Computed values

formula	symmetry	theory	near-Fermi-level density of states (DOS, window half-width ≈ 0.4 eV) [states/eV per atom]
TiRu6Si5	Cmmm	WC	0.204